Calculated properties

formula	symmetry	method	formation energy [eV per atom]
FeCo5Ga2	P4/mmm, tetragonal	r2SCAN+rVV10	-0.19
SrCaLaBiO6	P21, monoclinic	r2SCAN+rVV10	-2.71